DFT results

LAK run on O24P6PbTi4 (R-3, rhombohedral), neutral V(Ti) (site 2 of 2), 35-atom cell finished: total spin magnetic moment of the cell = 4 μ_B, largest local spin magnetic moment μ_spin = 0.582 μ_B
LDA run on Al6BGaP8 (P-42m, tetragonal), neutral V(P) (next to 1 B), 32-atom cell (remark: doubtful: the moment doesn't fit the electron count, so bands are partly filled on this k-mesh) finished: total spin magnetic moment of the cell = 0.745 μ_B, largest local spin magnetic moment μ_spin = 0.162 μ_B
r²SCAN run on spinel Na2O4W, neutral V(W), 56-atom cell finished: total spin magnetic moment of the cell = 6 μ_B, largest local spin magnetic moment μ_spin = 1.368 μ_B
RPBE run on MgCdZn2O4 (R3m), N substituting for O (next to 4 Zn), under +0.75% of biaxial strain in the (0001) plane (on the ordered crystal's own axes), 25% N (remark: doubtful) finished: total spin magnetic moment of the cell = 0.347 μ_B, largest local spin magnetic moment μ_spin = 0.108 μ_B
PBE run on β-N4Si3 (P63/m, hexagonal), C(N) (site 1 of 2), 1 in 16 finished: total spin magnetic moment of the cell = 1 μ_B, largest local spin magnetic moment μ_spin = 0.773 μ_B
RPBE run on Mg3ZnF8 (Immm), neutral F vacancy (site 2 of 3), 36-atom cell finished: total spin magnetic moment of the cell = 1 μ_B, largest local spin magnetic moment μ_spin = 0.112 μ_B
PBE+D4 run on AlGa5Sb6 (P3m1, trigonal), neutral V(Sb) (site 1 of 6), 36-atom cell (remark: doubtful) finished: total spin magnetic moment of the cell = 0.000 μ_B, largest local spin magnetic moment μ_spin = 0.000 μ_B
revPBE run on AlInN3Sc (P3m1, trigonal), neutral V(N) (next to 3 In and 3 Sc), 24-atom cell finished: total spin magnetic moment of the cell = 0.999 μ_B, largest local spin magnetic moment μ_spin = 0.095 μ_B
PBE run on CaF2 (I4/mmm, tetragonal), neutral V(Ca), under +1% of biaxial strain in the (001) plane, 24-atom cell finished: total spin magnetic moment of the cell = 2 μ_B, largest local spin magnetic moment μ_spin = 0.176 μ_B
PBE+D3(BJ) run on Ga3InSe4 (P3m1, trigonal), Zn(In), 1 in 4 (remark: doubtful) finished: total spin magnetic moment of the cell = 0.170 μ_B, largest local spin magnetic moment μ_spin = 0.008 μ_B
PBE0 run on GeSi14Sn (P-42m, tetragonal), Ga(Si) (site 5 of 5), 1 in 28 (remark: doubtful) finished: total spin magnetic moment of the cell = 0.500 μ_B, largest local spin magnetic moment μ_spin = 0.056 μ_B
HSE06 run on AgBiClP, S(P) in a sheet, under +1% of biaxial strain in its plane, 25% S (remark: doubtful) finished: total spin magnetic moment of the cell = 1 μ_B, largest local spin magnetic moment μ_spin = 0.202 μ_B
r2SCAN+D3(BJ) run on Al3GaO6 (Cm, monoclinic), P(O) (site 1 of 6), 1 in 18 finished: total spin magnetic moment of the cell = 1 μ_B, largest local spin magnetic moment μ_spin = 0.298 μ_B
PBE run on C5Si4Sn (P3m1, trigonal), neutral V(C) (site 4 of 5), 30-atom cell (remark: doubtful) finished: total spin magnetic moment of the cell = 0.125 μ_B, largest local spin magnetic moment μ_spin = 0.021 μ_B
HSE06 run on CdZnSSe (P3m1), Bi substituting for Se (next to 3 Cd and 1 Zn), 1 in 8 (remark: doubtful) finished: total spin magnetic moment of the cell = 0.006 μ_B, largest local spin magnetic moment μ_spin = 0.001 μ_B
r²SCAN run on double perovskite Ba2MoO6Zn, neutral V(Mo), 40-atom cell finished: total spin magnetic moment of the cell = 2 μ_B, largest local spin magnetic moment μ_spin = 0.208 μ_B
PBEsol run on Hf2S3Se, neutral V(S) (site 1 of 3) in a sheet, 36-atom cell (remark: doubtful: the moment doesn't fit the electron count, so bands are partly filled on this k-mesh) finished: total spin magnetic moment of the cell = 0.921 μ_B, largest local spin magnetic moment μ_spin = 0.039 μ_B
WC run on Co (Fm-3m), Sn substituting for Co, 1 in 27 (remark: doubtful) finished: total spin magnetic moment of the cell = 41.18 μ_B
PBEsol run on GeO4Si (Pmn21, orthorhombic), N(O) (next to 1 Ge and 2 Si), 12.5% N finished: total spin magnetic moment of the cell = 1 μ_B, largest local spin magnetic moment μ_spin = 0.563 μ_B
r²SCAN run on CdGaInSe4 (I-4, tetragonal), Pb(Ga), 1 in 5 (remark: doubtful) finished: total spin magnetic moment of the cell = 0.995 μ_B
WC run on AlAs4In4P (Cm, monoclinic), neutral Al(i), 30-atom cell (remark: doubtful) finished: total spin magnetic moment of the cell = 0.458 μ_B, largest local spin magnetic moment μ_spin = 0.065 μ_B
PBE run on rhombohedral BaO3Ti, neutral V(Ti), 35-atom cell (remark: doubtful) finished: total spin magnetic moment of the cell = 4 μ_B
LDA run on Mg4O5Zn (R-3m, rhombohedral), In(Zn), 1 in 4 (remark: doubtful) finished: total spin magnetic moment of the cell = 0.000 μ_B, largest local spin magnetic moment μ_spin = 0.000 μ_B
PBE run on GeN4SiSn (Pm, monoclinic), C(N) (site 8 of 8), 12.5% C finished: total spin magnetic moment of the cell = 1 μ_B, largest local spin magnetic moment μ_spin = 0.371 μ_B
PBE+D3(BJ) run on Ga4STe3 (P3m1, trigonal), Pb(Ga) (site 1 of 4), under -2% of biaxial strain in the (0001) plane, 1 in 16 (remark: doubtful) finished: total spin magnetic moment of the cell = 0.251 μ_B, largest local spin magnetic moment μ_spin = 0.028 μ_B
LDA run on In4SSe3 (P3m1, trigonal), As(S), 1 in 4 (remark: doubtful: the moment doesn't fit the electron count, so bands are partly filled on this k-mesh) finished: total spin magnetic moment of the cell = 0.549 μ_B, largest local spin magnetic moment μ_spin = 0.107 μ_B
PBEsol run on Br3Cs2I3Mg2 (P-6m2, hexagonal), neutral V(Cs) (site 1 of 2), 30-atom cell (remark: doubtful) finished: total spin magnetic moment of the cell = 0.128 μ_B, largest local spin magnetic moment μ_spin = 0.009 μ_B
PBE run on GeO8Si3 (P-4, tetragonal), B(Si) (site 2 of 2), 1 in 6 finished: total spin magnetic moment of the cell = 1 μ_B, largest local spin magnetic moment μ_spin = 0.146 μ_B
PBE run on AsMnNa (P4/nmm, tetragonal), Zn(Mn), 1 in 8 finished: total spin magnetic moment of the cell = 5 μ_B, largest local spin magnetic moment μ_spin = 3.554 μ_B
PBE+D3(BJ) run on InGaSe2 (P-3m1), Pb substituting for In, 1 in 8 (remark: doubtful: the moment doesn't fit the electron count, so bands are partly filled on this k-mesh) finished: total spin magnetic moment of the cell = 0.556 μ_B, largest local spin magnetic moment μ_spin = 0.109 μ_B
PBE run on rutile O2Ti, P(O), 1 in 16 finished: total spin magnetic moment of the cell = 1 μ_B, largest local spin magnetic moment μ_spin = 0.384 μ_B
r²SCAN run on HfCoNiSi2 (I-4m2), neutral Si-on-Co antisite, 25-atom cell (remark: doubtful) finished: total spin magnetic moment of the cell = 4.473 μ_B